{"compound": "triclinic S7 Ta2 Te1 W2", "space_group": "P1", "system": "neutral S vacancy defect (site 2 of 7), 24-atom simulation cell, with respect to the elemental phases", "method": "r²SCAN", "remark": "doubtful: it includes the strain energy of another functional's geometry", "formation energy E_f [eV]": 3.43}
{"compound": "trigonal Ba3 Mg1 Nb1 O9 Ta1", "space_group": "P3m1", "system": "neutral O vacancy defect (next to 1 Mg and 1 Ta), 30-atom simulation cell, with respect to the elemental phases", "method": "optPBE-vdW", "remark": "doubtful: it includes the strain energy of another functional's geometry", "formation energy E_f [eV]": 6.77}
{"compound": "Sn4S5", "space_group": "I4/m", "system": "neutral S vacancy (5-fold site), 36-atom cell, S-rich", "method": "GGA-PBEsol", "formation energy E_f [eV]": 0.95}
{"compound": "orthorhombic O1 Ti3 Zn1", "space_group": "Cmcm", "system": "neutral O vacancy defect, 30-atom simulation cell, with respect to the elemental phases", "method": "MACE-MPA-0 (machine-learned potential)", "formation energy E_f [eV]": 5.88}
{"compound": "monoclinic Cd1 Mg1 O6 Sn4", "space_group": "Cm", "system": "neutral O vacancy defect (next to 1 Cd, 1 Mg and 2 Sn), 36-atom simulation cell, with respect to the elemental phases", "method": "DFT-LDA", "remark": "doubtful: it includes the strain energy of another functional's geometry", "formation energy E_f [eV]": 4.59}
{"compound": "hexagonal trisodium phosphide", "space_group": "P6₃/mmc", "system": "neutral P vacancy defect, in the phosphorus-rich limit, using a cell of 24 atoms", "method": "GGA-PBEsol", "formation energy E_f [eV]": 2.47}
{"compound": "monoclinic Na2 Sc1 Se4 Y1", "space_group": "P2/m", "system": "neutral Y-on-Na antisite (site 1 of 2), 32-atom simulation cell, with respect to the elemental phases", "method": "SCAN+rVV10", "remark": "doubtful: it includes the strain energy of another functional's geometry", "formation energy E_f [eV]": -0.20}
{"compound": "Li2MgZnN2", "space_group": "R3m", "system": "neutral Li vacancy (site 1 of 2), 24-atom cell, from the pure elements", "method": "SevenNet-l3i5 (machine-learned potential)", "formation energy E_f [eV]": 1.82}
{"compound": "orthorhombic In1 Ru3 Sc2", "space_group": "Cmmm", "system": "neutral Sc vacancy defect, 24-atom simulation cell, with respect to the elemental phases", "method": "HSE", "remark": "doubtful: it includes the strain energy of another functional's geometry", "formation energy E_f [eV]": 4.99}
{"compound": "hexagonal Pd3 Pt3 Ti2", "space_group": "P6₃/mmc", "system": "neutral Pt-on-Pd antisite, 48-atom simulation cell, with respect to the elemental phases", "method": "HSE", "remark": "doubtful: it includes the strain energy of another functional's geometry", "formation energy E_f [eV]": -0.23}
{"compound": "monoclinic Cd6 S5 Se1", "space_group": "Cm", "system": "neutral S vacancy defect (site 2 of 5), 36-atom simulation cell, with respect to the elemental phases", "method": "GGA-PBEsol", "formation energy E_f [eV]": 2.67}
{"compound": "monoclinic ordered Ga₀.₃₇₅Al₀.₆₂₅As", "space_group": "Cm", "system": "neutral As vacancy defect (site 6 of 6), 32-atom simulation cell, with respect to the elemental phases", "method": "r²SCAN", "formation energy E_f [eV]": 4.34}
{"compound": "monoclinic Ge3 Nb4 Ta1", "space_group": "C2/c", "system": "neutral Ta-on-Nb antisite, 32-atom simulation cell, with respect to the elemental phases", "method": "GGA-PBEsol", "formation energy E_f [eV]": 0.23}
{"compound": "trigonal Hf1 S1 Se3 Ta1", "space_group": "P3m1", "system": "neutral Hf vacancy defect, 24-atom simulation cell, with respect to the elemental phases", "method": "HSE06+D3(BJ)", "remark": "doubtful: it includes the strain energy of another functional's geometry", "formation energy E_f [eV]": 8.21}
{"compound": "tetragonal Ba2 Bi1 Mg4 Sn3", "space_group": "P-4m2", "system": "neutral Mg vacancy defect (site 2 of 3), 30-atom simulation cell, with respect to the elemental phases", "method": "MACE-MPA-0 (machine-learned potential)", "formation energy E_f [eV]": 1.38}
{"compound": "orthorhombic Mo1 Si4 Ti3", "space_group": "Cmc2₁", "system": "neutral B interstitial, 32-atom simulation cell, with respect to the elemental phases", "method": "r²SCAN", "formation energy E_f [eV]": 1.14}
{"compound": "trigonal Al8 Cu2 Mo1 Nb1", "space_group": "P312", "system": "neutral Cu vacancy defect (next to 9 Al and 3 Mo), 36-atom simulation cell, with respect to the elemental phases", "method": "PET-MAD-S 1.6 (machine-learned potential)", "formation energy E_f [eV]": 1.37}
{"compound": "monoclinic Ca1 F8 Zn3", "space_group": "Cm", "system": "neutral Zn vacancy defect (site 1 of 3), 36-atom simulation cell, with respect to the elemental phases", "method": "r2SCAN-L", "remark": "doubtful: it includes the strain energy of another functional's geometry", "formation energy E_f [eV]": 7.89}
{"compound": "monoclinic Ag2 Al7 Sr1 Y2", "space_group": "C2/m", "system": "neutral Sr interstitial, 36-atom simulation cell, with respect to the elemental phases", "method": "SevenNet-l3i5 (machine-learned potential)", "formation energy E_f [eV]": 4.04}
{"compound": "Ba4Ag2O", "space_group": "P21/m", "system": "neutral Ag vacancy (site 1 of 2), 28-atom cell, from the pure elements", "method": "BLYP", "remark": "doubtful: it includes the strain energy of another functional's geometry", "formation energy E_f [eV]": 1.37}
{"compound": "cubic Bi1 In1 Mg1", "space_group": "F-43m", "system": "neutral Mg interstitial, 24-atom simulation cell, with respect to the elemental phases", "method": "DFT-LDA", "remark": "doubtful: it includes the strain energy of another functional's geometry", "formation energy E_f [eV]": -0.03}
{"compound": "Ba4Ca5", "space_group": "I4/mmm", "system": "neutral Ca interstitial, 27-atom cell, Ca-rich", "method": "HSE", "remark": "doubtful: it includes the strain energy of another functional's geometry", "formation energy E_f [eV]": 1.49}
{"compound": "monoclinic Cu3 In4 Ni5", "space_group": "P2/m", "system": "neutral Cu vacancy defect (next to 4 In and 8 Ni), 24-atom simulation cell, with respect to the elemental phases", "method": "r2SCAN-L", "remark": "doubtful: it includes the strain energy of another functional's geometry", "formation energy E_f [eV]": 0.96}
{"compound": "trigonal S5 Se2 Te1 Zn8", "space_group": "P3m1", "system": "neutral Te-on-Zn antisite (site 5 of 8), 48-atom simulation cell, with respect to the elemental phases", "method": "DFT-LDA", "remark": "doubtful: it includes the strain energy of another functional's geometry", "formation energy E_f [eV]": 3.25}